Computed values

transition-state theory on HSE06-D3(BJ)//r²SCAN+rVV10 run on SiO2(101) surface in the α-cristobalite phase with a silanol number of 4.9 OH/nm² (single silanols), etch step (*O)SiF3 + H2(g) → *OH + SiHF3(g) (H2 breaking the last Si-O back bond; once the site has reacted with 2 HF), simulation box with 1.63 nm² in-plane area (remark: r2SCAN+rVV10 missed its lab check on barriers) finished: log10 of the rate of crossing the barrier in s⁻¹ (from the gas at 1 Torr, per free site, 25 °C) = -36.3, log10 of the rate of crossing the barrier in s⁻¹ (from the gas at 1 Torr, per free site, 250 °C) = -19.8, log10 of the rate of crossing the barrier in s⁻¹ (from the gas at 1 Torr, per free site, 600 °C) = -11.0
transition-state theory on rev-vdW-DF2//r²SCAN+rVV10 run on H-covered Si(001)-2×1, strained by +3.0% in its plane, reaction SiCl2(g) + H* → SiHCl2* (insertion in a surface bond) at a surface Si atom, 2.51 nm² cell (remark: not checked against measurements) finished: log10 of the rate of crossing the barrier in s⁻¹ (from the gas at 1 Torr, per free site, 400 °C) = 0.5, log10 of the rate of crossing the barrier in s⁻¹ (from the gas at 1 Torr, per free site, 600 °C) = 0.8, log10 of the rate of crossing the barrier in s⁻¹ (from the gas at 1 Torr, per free site, 800 °C) = 1.0, log10 of the rate of crossing the barrier in s⁻¹ (from the gas at 1 Torr, per free site, 1000 °C) = 1.2, log10 of the rate constant of crossing the barrier in s⁻¹ (from the adsorbed state, 400 °C) = 7.1, log10 of the rate constant of crossing the barrier in s⁻¹ (from the adsorbed state, 600 °C) = 8.3
transition-state theory on r²SCAN+rVV10 run on H-terminated Si(001)-(2×1), reaction Si2H6(g) + H* → Si2H5* + H2(g) (exchange with a surface group; the molecule's Si atom gives one of its own H atoms to the leaving group, and takes the surface's) at a surface Ge atom next to Si, slab model with a 2.36 nm² lateral cell (remark: not checked against measurements) finished: log10 of the rate of crossing the barrier in s⁻¹ (from the gas at 1 Torr, per free site, 400 °C) = -10.3, log10 of the rate of crossing the barrier in s⁻¹ (from the gas at 1 Torr, per free site, 600 °C) = -7.0, log10 of the rate of crossing the barrier in s⁻¹ (from the gas at 1 Torr, per free site, 800 °C) = -4.9, log10 of the rate of crossing the barrier in s⁻¹ (from the gas at 1 Torr, per free site, 1000 °C) = -3.5, log10 of the rate constant of crossing the barrier in s⁻¹ (from the adsorbed state, 400 °C) = -1.9, log10 of the rate constant of crossing the barrier in s⁻¹ (from the adsorbed state, 600 °C) = 1.8
transition-state theory on HSE06-D3(BJ)//r²SCAN+rVV10 run on clean strained Ge(001)-(2×1), ε_∥ = −1.5%, reaction PH3(g) → PH2* + H* (dissociative adsorption) at the two atoms of one dimer (bare Ge and bare Ge), slab model with a 2.48 nm² lateral cell (remark: r2SCAN+rVV10 missed its lab check on barriers) finished: log10 of the rate of crossing the barrier in s⁻¹ (from the gas at 1 Torr, per free site, 300 °C) = 3.2, log10 of the rate of crossing the barrier in s⁻¹ (from the gas at 1 Torr, per free site, 400 °C) = 3.1, log10 of the rate of crossing the barrier in s⁻¹ (from the gas at 1 Torr, per free site, 500 °C) = 3.0, log10 of the rate constant of crossing the barrier in s⁻¹ (from the adsorbed state, 300 °C) = 4.2, log10 of the rate constant of crossing the barrier in s⁻¹ (from the adsorbed state, 400 °C) = 5.4, log10 of the rate constant of crossing the barrier in s⁻¹ (from the adsorbed state, 500 °C) = 6.3